{"formula": "Ti8ON4", "sg": "P-4m2", "xc": "r²SCAN+DMFT at 600 K with no U on the anions", "ratio of DMFT to DFT optical spectral weight up to 0.5 eV [%]": 96, "visible light transmittance of a 10 nm metal film (DMFT) [%]": 28, "DMFT solar absorptance of a flat surface [%]": 40, "DMFT-calculated linear absorption coefficient for 5000 nm light [per μm]": 28.0, "DMFT reflectance at 5000 nm [%]": 85, "energy gap of the paramagnetic phase in the DMFT optical-response calculation [eV]": 0.0}